Task: estimate the r2SCAN+U result for the calcium cobalt fluoride CaCoF4 (I41/a).
Answer: avg. Bader charge (Ca) 1.70 e, avg. Bader charge (Co) 1.54 e and avg. Bader charge (F) -0.81 e

Q: What does DFT (r2SCAN) give for the sodium copper hydride NaCuH3 (P-1)?
A: The avg. Bader charge (Na) is 0.85 e, the avg. Bader charge (Cu) is 0.14 e and the avg. Bader charge (H) is -0.33 e.

Task: estimate the r2SCAN+rVV10 result for KTl2TbBr6 (R3).
Answer: avg. Bader charge (K) 0.84 e, avg. Bader charge (Tl) 0.71 e, avg. Bader charge (Tb) 2.03 e and avg. Bader charge (Br) -0.72 e

Q: What does DFT (r2SCAN) give for Li2NbO2N (C2/c)?
A: The avg. Bader charge (Li) is 0.90 e, the avg. Bader charge (Nb) is 2.65 e, the avg. Bader charge (O) is -1.39 e and the avg. Bader charge (N) is -1.66 e.

Q: What does r2SCAN+rVV10 give for the hafnium zirconium sulfide HfZr2S6 (C2/m)?
A: The avg. Bader charge (Hf) is 2.24 e, the avg. Bader charge (Zr) is 2.19 e and the avg. Bader charge (S) is -1.10 e.

Q: What does DFT (r2SCAN) give for intermetallic Ca2MgAu2 (C2/m)?
A: The avg. Bader charge (Ca) is 1.38 e, the avg. Bader charge (Mg) is 1.40 e and the avg. Bader charge (Au) is -2.08 e.

Task: estimate the DFT (r2SCAN) result for intermetallic Mg5NiAg (P4/mmm).
Answer: avg. Bader charge (Mg) 1.39 e, avg. Bader charge (Ni) -4.13 e and avg. Bader charge (Ag) -2.84 e

Q: What does r2SCAN+rVV10 give for CsUSe2 (R-3m)?
A: The avg. Bader charge (Cs) is 0.76 e, the avg. Bader charge (U) is 1.83 e and the avg. Bader charge (Se) is -1.30 e.

Q: What does DFT (r2SCAN) give for intermetallic Ta2NbIn (P4/mmm)?
A: The avg. Bader charge (Ta) is 0.23 e, the avg. Bader charge (Nb) is 0.25 e and the avg. Bader charge (In) is -0.70 e.

Task: estimate the r2SCAN+U result for the strontium zinc cobalt fluoride SrZnCo2F8 (P2/m).
Answer: avg. Bader charge (Sr) 1.72 e, avg. Bader charge (Zn) 1.53 e, avg. Bader charge (Co) 1.55 e and avg. Bader charge (F) -0.79 e

Task: estimate the r2SCAN+rVV10 result for the thallium dysprosium cadmium chloride TlDyCdCl6 (P-31c).
Answer: avg. Bader charge (Tl) 0.80 e, avg. Bader charge (Dy) 2.13 e, avg. Bader charge (Cd) 1.23 e and avg. Bader charge (Cl) -0.69 e

Task: estimate the DFT (r2SCAN) result for the potassium cadmium fluoride K2CdF4 (Pbam).
Answer: avg. Bader charge (K) 0.89 e, avg. Bader charge (Cd) 1.47 e and avg. Bader charge (F) -0.81 e

Q: What does r2SCAN+rVV10 give for Cs3KAu2As2 (Pm)?
A: The avg. Bader charge (Cs) is 0.70 e, the avg. Bader charge (K) is 0.77 e, the avg. Bader charge (Au) is -0.55 e and the avg. Bader charge (As) is -0.89 e.

Q: What does r2SCAN+rVV10 give for C11H11F3N2O3S (P-1)?
A: The avg. Bader charge (C) is 0.41 e, the avg. Bader charge (H) is 0.06 e, the avg. Bader charge (O) is -1.31 e, the avg. Bader charge (N) is -1.30 e, the avg. Bader charge (S) is 3.34 e and the avg. Bader charge (F) is -0.67 e.

Q: What does DFT (r2SCAN) give for the gadolinium technetium phosphide GdTc2P2 (I4/mmm)?
A: The avg. Bader charge (Gd) is 1.58 e, the avg. Bader charge (Tc) is -0.05 e and the avg. Bader charge (P) is -0.74 e.

Task: estimate the DFT (r2SCAN) result for Cu3Ag (C2/m).
Answer: avg. Bader charge (Cu) 0.04 e and avg. Bader charge (Ag) -0.12 e

Q: What does r2SCAN+U give for the thallium mercury uranium fluoride TlHg2UF6 (Fm-3m)?
A: The avg. Bader charge (Tl) is 0.92 e, the avg. Bader charge (Hg) is 0.07 e, the avg. Bader charge (U) is 3.15 e and the avg. Bader charge (F) is -0.70 e.

Q: What does r2SCAN+rVV10 give for tin monosulfide (SnS) (R3m)?
A: The avg. Bader charge (Sn) is 1.04 e and the avg. Bader charge (S) is -1.04 e.

Q: What does DFT (r2SCAN) give for the radium strontium yttrium oxide RaSr2Y6O12 (P-6)?
A: The avg. Bader charge (Ra) is 1.56 e, the avg. Bader charge (Sr) is 1.56 e, the avg. Bader charge (Y) is 2.19 e and the avg. Bader charge (O) is -1.49 e.

Task: estimate the r2SCAN+rVV10 result for the cesium silver hafnium bromide CsAgHfBr6 (P-31c).
Answer: avg. Bader charge (Cs) 0.88 e, avg. Bader charge (Ag) 0.55 e, avg. Bader charge (Hf) 2.34 e and avg. Bader charge (Br) -0.63 e

Task: estimate the r2SCAN+U+rVV10 result for the potassium chromium tin chloride KCrSn2Cl8 (P-1).
Answer: avg. Bader charge (K) 0.88 e, avg. Bader charge (Cr) 1.65 e, avg. Bader charge (Sn) 1.35 e and avg. Bader charge (Cl) -0.65 e

Task: estimate the DFT (r2SCAN) result for Zr8Rh3Cu (P4/mmm).
Answer: avg. Bader charge (Rh) -1.68 e and avg. Bader charge (Cu) -1.21 e

Q: What does DFT (r2SCAN) give for the copper scandium tin sulfide CuScSnS3 (P21/m)?
A: The avg. Bader charge (Cu) is 0.43 e, the avg. Bader charge (Sc) is 1.84 e, the avg. Bader charge (Sn) is 1.17 e and the avg. Bader charge (S) is -1.15 e.

Task: estimate the DFT (r2SCAN) result for the cesium rubidium yttrium fluoride Cs2RbYF6 (Fm-3m).
Answer: avg. Bader charge (Cs) 0.93 e, avg. Bader charge (Rb) 0.90 e, avg. Bader charge (Y) 2.35 e and avg. Bader charge (F) -0.85 e